At the LDA level, CsRbNiBi2 [Cmcm] (remark: doubtful: it includes the strain energy of another functional's geometry) shows an energy of mixing from Cs2NiBi2 and Rb2NiBi2 in the Cmcm structure of -9.861 meV/atom.
At the HSE level, Cs₃RbNi₂Bi₄ intermetallic [Amm2, #38] (remark: doubtful: it includes the strain energy of another functional's geometry) shows an energy of mixing from Cs2NiBi2 and Rb2NiBi2 in the Cmcm structure of -6.435 meV/atom.